Simulation summary

Calculations on the reaction Si2* → 2 Si* on Si-terminated NbSi2(10-12) with optB88-vdW//rev-vdW-DF2 (remark: the same calculation in rev-vdW-DF2 missed its lab check; the saddle has no imaginary mode on a rigid slab) yield an activation barrier from the adsorbed reactant of 0.59 eV.

Calculations on SiCl3CH2CHCH2(ads) → CH2CHCH2(ads) + SiCl3(ads) on PtSi(011) with Si termination, axes b < a < c with optB88-vdW//rev-vdW-DF2 (remark: the same calculation in rev-vdW-DF2 missed its lab check; a lower path, on which other bonds change too, may exist) yield an activation barrier from the adsorbed reactant of 1.50 eV and an energy of the transition state relative to the gas-phase reactant of -0.33 eV.

With optB88-vdW//rev-vdW-DF2, we obtain for the reaction CCHCHCHC* → CHCHCHC* + C* on Ni/Si-terminated NiSi(010) (axes b < a < c) (remark: the same calculation in rev-vdW-DF2 missed its lab check; the surface itself rearranges) an activation barrier from the adsorbed reactant of 1.53 eV.

Calculations on the loss of one O atom from adsorbed HCHO to the W(110) surface, leaving CH2* and O* with r²SCAN+rVV10//rev-vdW-DF2 (remark: the same calculation in rev-vdW-DF2 missed its lab check) yield an activation barrier from the adsorbed reactant of 0.35 eV and an energy of the transition state relative to the gas-phase reactant of -2.50 eV.

With optB88-vdW//rev-vdW-DF2, we obtain for the loss of one H atom from adsorbed CCHCHCHCHO to the Rh(211) surface, leaving CCHCHCHCO* and H* (remark: the same calculation in rev-vdW-DF2 missed its lab check) an activation barrier from the adsorbed reactant of 0.64 eV.

With rev-vdW-DF2, we obtain for the reaction RuO(dmpd)* → Ru(dmpd)* + O* on Ru(10-15) (dmpd: 2,4-dimethylpentadienyl) (remark: this method missed its lab check; the barrier may be too low, as DFT didn't follow the whole path) an activation barrier from the adsorbed reactant of 0.40 eV.

With rev-vdW-DF2, we obtain for the reaction Ni(CH2CHCH2)* → Ni* + CH2CHCH2* on Al/Ni-terminated NiAl(110) (remark: this method missed its lab check) an activation barrier from the adsorbed reactant of 1.26 eV.

Calculations on the reaction CH2OH* → CH2* + OH* on Si-terminated hexagonal MoSi2(10-11) with r²SCAN+rVV10//rev-vdW-DF2 (remark: the same calculation in rev-vdW-DF2 missed its lab check; the surface itself rearranges) yield an activation barrier from the adsorbed reactant of 0.84 eV.

With RPBE//rev-vdW-DF2, we obtain for the reaction tmeda* → CH3N(CH2)CH2CH2N(CH3)CH3* + H* on Co/Si-terminated CoSi(100) (tmeda: tetramethylethylenediamine) an activation barrier from the adsorbed reactant of 0.87 eV and an energy of the transition state relative to the gas-phase reactant of 0.73 eV.

Calculations on the loss of one H atom from adsorbed CH3CH2OH to the Mo(110) surface, leaving CH3CHOH* and H*, at a CH2CHCHCH2 precoverage of 1.8 per nm² (1.12 nm² cell) with rev-vdW-DF2 (remark: this method missed its lab check on clean surfaces' barriers) yield an activation barrier from the adsorbed reactant of 0.65 eV, a reverse activation barrier from the separately adsorbed products of 1.10 eV and an energy of the transition state less that on the clean surface, both relative to the gas of 0.10 eV.

With rev-vdW-DF2, we obtain for the reaction SiN(C(CH3)(NCH3))(CH3)* → Me-amd* + Si* on Ni-terminated δ-Ni2Si(100) (axes b < a < c) (Me-amd: N,N'-dimethylacetamidinate) (remark: this method missed its lab check; the surface itself rearranges) an activation barrier from the adsorbed reactant of 0.61 eV.

Calculations on the reaction Ti(CH3NCH2)(N(CH3)2)2(Cp)* → Ti(N(CH3)2)2(Cp)* + CH3NCH2* on Al-terminated Al3Ti(110) with r²SCAN+rVV10//rev-vdW-DF2 (remark: the same calculation in rev-vdW-DF2 missed its lab check; may include the slab's own magnetism) yield an activation barrier from the adsorbed reactant of 0.43 eV.

With optB88-vdW//rev-vdW-DF2, we obtain for the reaction CHOH* → CH* + OH* on Co(0001) (remark: the same calculation in rev-vdW-DF2 missed its lab check) an activation barrier from the adsorbed reactant of 0.52 eV.

With optB88-vdW//rev-vdW-DF2, we obtain for loss of one H atom from adsorbed HCHO to the surface, forming HCO* and H*, on Si-terminated CoSi2(111) (remark: the same calculation in rev-vdW-DF2 missed its lab check) an activation barrier from the adsorbed reactant of 0.76 eV and an energy of the transition state relative to the gas-phase reactant of -0.47 eV.

Calculations on the reaction MoO2(NH2)Cl2* → MoO2Cl2* + NH2* on Mo/N-terminated β-Mo2N(001) with r²SCAN+rVV10//rev-vdW-DF2 (remark: the same calculation in rev-vdW-DF2 missed its lab check) yield an activation barrier from the adsorbed reactant of 0.54 eV.

Calculations on the decomposition of surface-bound RuCl2(CO)2 to surface-bound RuCl2(CO) and CO on aluminum-terminated RuAl(100) with r²SCAN+rVV10//rev-vdW-DF2 (remark: the same calculation in rev-vdW-DF2 missed its lab check) yield an activation barrier from the adsorbed reactant of 1.55 eV.

Calculations on the reaction SiH2SiH2* → 2 SiH2* on Si-terminated C54-TiSi2(111) with rev-vdW-DF2 (remark: this method missed its lab check; the saddle has no imaginary mode on a rigid slab) yield an activation barrier from the adsorbed reactant of 0.37 eV.

With RPBE//rev-vdW-DF2, we obtain for NH2NH(ads) → NHNH(ads) + H(ads) on ε-TaN(10-11) (N termination) an activation barrier from the adsorbed reactant of 0.56 eV.

Calculations on the bond-breaking step SiH4* → SiH3* + H* on silicon-precovered iridium (111), 7.8 Si nm⁻² (1.03 nm² cell) with optB88-vdW//rev-vdW-DF2 (remark: the same calculation in rev-vdW-DF2 missed its lab check on clean surfaces' barriers) yield an activation barrier from the adsorbed reactant of 0.46 eV, a reverse activation barrier from the separately adsorbed products of 1.39 eV and an energy of the transition state relative to the gas-phase reactant of 0.19 eV.

Calculations on the elementary step SiBrCl* → SiBr* + Cl* on the Si-terminated (210) surface of TiSi (cell with b < c < a) with r²SCAN+rVV10//rev-vdW-DF2 (remark: the same calculation in rev-vdW-DF2 missed its lab check) yield an activation barrier from the adsorbed reactant of 0.24 eV.

Calculations on the elementary step CCHC(CHC)CHC* + * → CCHCCHC* + CHC* on Ni(111) with rev-vdW-DF2 (remark: this method missed its lab check) yield an activation barrier from the adsorbed reactant of 1.26 eV.

With optB88-vdW//rev-vdW-DF2, we obtain for the reaction SiHCH3* → SiCH3* + H* on Si-terminated IrSi(011) (axes b < a < c) (remark: the same calculation in rev-vdW-DF2 missed its lab check; the saddle has no imaginary mode on a rigid slab) an activation barrier from the adsorbed reactant of 0.52 eV.

Calculations on loss of one H atom from adsorbed SiHF3 to the surface, forming SiF3* and H*, on Si-terminated NiSi2(111) with RPBE//rev-vdW-DF2 yield an activation barrier from the adsorbed reactant of 0.82 eV and an energy of the transition state relative to the gas-phase reactant of 0.90 eV.

Calculations on the reaction AlH3(N(CH3)3)* → AlH3* + N(CH3)3* on Al-terminated Al3Ta(110) with optB88-vdW//rev-vdW-DF2 (remark: the same calculation in rev-vdW-DF2 missed its lab check) yield an activation barrier from the adsorbed reactant of 0.55 eV and an energy of the transition state relative to the gas-phase reactant of -0.98 eV.

Calculations on the reaction Hf(NH)I* → HfNI* + H* on Hf/N-terminated HfN(100) with optB88-vdW//rev-vdW-DF2 (remark: the same calculation in rev-vdW-DF2 missed its lab check; the program warned about an electronic state; the barrier may be too low, as DFT didn't follow the whole path) yield an activation barrier from the adsorbed reactant of 1.10 eV.

With optB88-vdW//rev-vdW-DF2, we obtain for the surface dissociation step AlFI2* + * → AlI2* + F* on Al/Co-terminated CoAl(110) (remark: the same calculation in rev-vdW-DF2 missed its lab check; an adsorbate has partly split; the barrier may be too low, as DFT didn't follow the whole path) an activation barrier from the adsorbed reactant of 1.76 eV.

With rev-vdW-DF2, we obtain for the reaction CHNH2* → NH2* + CH* on Si-terminated ZrSi2(021) (axes c < a < b) (remark: this method missed its lab check) an activation barrier from the adsorbed reactant of 1.30 eV.

With RPBE//rev-vdW-DF2, we obtain for the reaction SiF3I* → SiF3* + I* on Si-terminated Mo3Si(110) (remark: the reactant is unbound in this method, so this means little) an activation barrier from the adsorbed reactant of 0.27 eV.

With rev-vdW-DF2, we obtain for the reaction C2H5* → C2H4* + H* on Al-terminated θ-CuAl2(001) precovered with 4.1 C2H5 per nm² (1.46 nm² cell) (remark: this method missed its lab check on clean surfaces' barriers; the surface itself rearranges) an activation barrier from the adsorbed reactant of 1.35 eV, a reverse activation barrier from the separately adsorbed products of 1.16 eV and an energy of the transition state less that on the clean surface, both relative to the gas of 0.15 eV.

With RPBE//rev-vdW-DF2, we obtain for the reaction (CH3)3CN* → CH3C(CH3)CH3* + N* on Si-terminated tetragonal WSi2(112) (remark: the saddle is mainly another motion than the bond's breaking) an activation barrier from the adsorbed reactant of 1.05 eV.

Calculations on Cu(CH3N(CH3)CH2C(CH3)O)* → Cu* + CH3N(CH3)CH2C(CH3)O* on Cu(111) with rev-vdW-DF2 (remark: this method missed its lab check; DFT didn't follow the whole path) yield an activation barrier from the adsorbed reactant of 0.74 eV.

With rev-vdW-DF2, we obtain for the reaction Sc(CH3CH(CH2)CH3)I2* → Sc(CH3C(CH2)CH3)I2* + H* on Al/Sc-terminated Al3Sc(111) (remark: this method missed its lab check; the barrier may be too low, as DFT didn't follow the whole path) an activation barrier from the adsorbed reactant of 0.62 eV.